Simulation summary

compound	case	method	remark	result
(101) face of α-cristobalite (SiO2) bearing 4.9 single silanol groups per square nanometer	reaction O-H* + MoOCl4 → O-MoCl4(OH)*, 1.63 nm² cell, gas at 10 Pa	transition-state theory on HSE06-D3(BJ)//r2SCAN+rVV10	r2SCAN+rVV10 missed its lab check on sticking probabilities; a higher saddle may lie on the way; with estimated vibrations	common logarithm of the forward reaction rate coefficient (per second, from the adsorbed state) at 250 °C 7.3
clean Ru(0001)	reaction [C6H17N2Si]* + RuCp2 → C5H5* + [C6H17N2Si]Ru(C5H5)* (RuCp2 = bis(cyclopentadienyl)ruthenium) at a full inhibitor layer of bis(dimethylamino)dimethylsilane (bound by SiMe2(NMe2)2 → SiC6H17N2* + ½ H2; 1.9 per nm²), less one molecule per cell,, 1.57 nm² cell, gas at 10 Pa	transition-state theory on rev-vdW-DF2//r2SCAN+rVV10	not checked against measurements; from a constrained structure, not a true saddle; with estimated vibrations	common logarithm of the forward reaction rate coefficient (per second, from the adsorbed state) at 250 °C -1.7
clean Mo(110)	reaction [C4H7O]* + Ru(EtCp)2 → EtCp* + [C4H7O]Ru(EtCp)* (Ru(EtCp)2 = bis(ethylcyclopentadienyl)ruthenium) at a full inhibitor layer of butanal (bound by butanal → C4H7O* + ½ H2; 5.9 per nm²), 1.54 nm² cell, gas at 10 Pa	transition-state theory on optB88-vdW//r2SCAN+rVV10	not checked against measurements; from a constrained structure, not a true saddle; with estimated vibrations	common logarithm of the forward reaction rate coefficient (per second, from the adsorbed state) at 250 °C -66.7
clean W(110)	reaction Hf(NEtMe)4 → C12H31HfN4* + H* (by C-H scission; Hf(NEtMe)4 = tetrakis(ethylmethylamido)hafnium) at a full inhibitor layer of butylphosphonic acid (bound by BuPO3H2 → PC4H10O3* + ½ H2; 5.4 per nm²), less one molecule per cell,, 1.48 nm² cell, gas at 10 Pa	transition-state theory on optB88-vdW//r2SCAN+rVV10	not checked against measurements; a higher saddle may lie on the way; an unconfirmed saddle; the reference layer relaxed to a lower form; with estimated vibrations	common logarithm of the forward reaction rate coefficient (per second, from the adsorbed state) at 250 °C -15.2
amorphous HfO2 with 6.7 OH per nm²	reaction Ru(tmm)(CO)3 → Ru(tmm)(CO)2* + CO (Ru(tmm)(CO)3 = tricarbonyl(trimethylenemethane)ruthenium) at a full inhibitor layer of acetic acid (bound by AcOH + OH* → C2H3O2* + H2O; 6.7 per nm²), less one molecule per cell,, 1.19 nm² cell, gas at 10 Pa	transition-state theory on rev-vdW-DF2//r2SCAN+rVV10	not checked against measurements; a surface atom is drawn up, over an unknown barrier; from a constrained structure, not a true saddle; one patch of a glass that a learned potential made; with estimated vibrations	common logarithm of the forward reaction rate coefficient (per second, from the adsorbed state) at 250 °C -32.1
a-Ta2O5 (4.7 OH/nm²)	reaction O-[C3H9Si]* + HfCl4 → O-HfCl3* + [C3H9Si]Cl at a full inhibitor layer of (dimethylamino)trimethylsilane (bound by SiMe3(NMe2) + H* → SiC3H9* + C2H7N; 3.9 per nm²), less one molecule per cell,, 1.27 nm² cell, gas at 10 Pa	transition-state theory on optB88-vdW//r2SCAN+rVV10	not checked against measurements; one patch of a glass that a learned potential made; the slab has a lower form; with estimated vibrations	common logarithm of the forward reaction rate coefficient (per second, from the adsorbed state) at 250 °C -6.4
amorphous Si3N4 with 4.3 NH2 and 4.3 NH per nm²	reaction WCl5 → WCl5* (in which the surface's Si-N bond parts), 1.16 nm² cell, gas at 10 Pa	transition-state theory on optB88-vdW//r2SCAN+rVV10	r2SCAN+rVV10 missed its lab check on sticking probabilities; includes a surface proton's move; its edge-sharing tetrahedra may be unusually reactive; one patch of a glass that a learned potential made; the slab has a lower form; with estimated vibrations	common logarithm of the forward reaction rate coefficient (per second, from the adsorbed state) at 250 °C 2.4
amorphous TiO2 with 4.1 OH per nm²	reaction O-[C5H13O2Si]* + MoO2Cl2 → O-MoOCl2(O[C5H13O2Si])* at a full inhibitor layer of trimethoxy(propyl)silane (bound by Si(nPr)(OMe)3 + H* → SiC5H13O2* + CH4O; 2.0 per nm²), 1.46 nm² cell, gas at 10 Pa	transition-state theory on rev-vdW-DF2//r2SCAN+rVV10	not checked against measurements; an unconfirmed saddle; one patch of a glass that a learned potential made; with estimated vibrations	common logarithm of the forward reaction rate coefficient (per second, from the adsorbed state) at 400 °C -1.1
Si(100)-(2×1), with one H on each dimer atom	reaction Si3H8 → SiH(SiH3)2* + H* (opening one of the surface's Si-Si bonds), 1.18 nm² cell, gas at 10 Pa	transition-state theory on HSE06-D3(BJ)//r2SCAN+rVV10	r2SCAN+rVV10 missed its lab check on sticking probabilities; with estimated vibrations	common logarithm of the forward reaction rate coefficient (per second, from the adsorbed state) at 250 °C -8.6
amorphous Al2O3 with 7.2 OH per nm²	reaction [C4H4N]* + MoO2Cl2 → Cl* + [C4H4N]MoO2Cl at a full inhibitor layer of pyrrole (bound by pyrrole + OH* → C4H4N* + H2O; 2.7 per nm²), less one molecule per cell,, 1.11 nm² cell, gas at 10 Pa	transition-state theory on HSE06-D3(BJ)//r2SCAN+rVV10	not checked against measurements; from a constrained structure, not a true saddle; one patch of a glass that a learned potential made; the slab has a lower form; with estimated vibrations	common logarithm of the forward reaction rate coefficient (per second, from the adsorbed state) at 400 °C 3.1
clean Cu(111)	reaction [C6H5N]H* + RuO4 → [C6H5N]ORuO2(OH)* at a full inhibitor layer of aniline (bound by aniline → C6H6N* + ½ H2; 5.4 per nm²), less one molecule per cell,, 1.48 nm² cell, gas at 10 Pa	transition-state theory on optB88-vdW//r2SCAN+rVV10	not checked against measurements; the adsorbed precursor is ionized, so this holds only at about one per cell; with estimated vibrations	common logarithm of the forward reaction rate coefficient (per second, from the adsorbed state) at 250 °C 3.6
amorphous WO3 with an OH density of 4.1 nm⁻², as a model of native W oxide	reaction MoCl5 → MoCl4* + Cl* at a full inhibitor layer of butanethiol (bound by BuSH + OH* → C4H9S* + H2O; 4.1 per nm²), less one molecule per cell,, 1.46 nm² cell, gas at 10 Pa	transition-state theory on optB88-vdW//r2SCAN+rVV10	not checked against measurements; from a constrained structure, not a true saddle; one patch of a glass that a learned potential made; with estimated vibrations	common logarithm of the forward reaction rate coefficient (per second, from the adsorbed state) at 400 °C 1.8
TiN(100) (clean surface)	reaction Ru(tmm)(CO)3 → Ru(tmm)(CO)2* + CO* (Ru(tmm)(CO)3 = tricarbonyl(trimethylenemethane)ruthenium) at a full inhibitor layer of 1,2,4-triazole (bound by triazole → C2H2N3* + ½ H2; 5.6 per nm²), less one molecule per cell,, 1.78 nm² cell, gas at 10 Pa	transition-state theory on rev-vdW-DF2//r2SCAN+rVV10	not checked against measurements; a higher saddle may lie on the way; an unconfirmed saddle; its electronic state is in doubt; with estimated vibrations	common logarithm of the forward reaction rate coefficient (per second, from the adsorbed state) at 250 °C -6.0
bare Co(0001)	reaction Hf(NMe2)4 → Hf(NMe2)3* + NMe2* (Hf(NMe2)4 = tetrakis(dimethylamido)hafnium) at a full inhibitor layer of aniline (bound by aniline → C6H6N* + ½ H2; 2.0 per nm²), 1.47 nm² cell, gas at 10 Pa	transition-state theory on optB88-vdW//r2SCAN+rVV10	not checked against measurements; the inhibitors move aside, over an unknown barrier; with estimated vibrations	common logarithm of the forward reaction rate coefficient (per second, from the adsorbed state) at 250 °C -1.2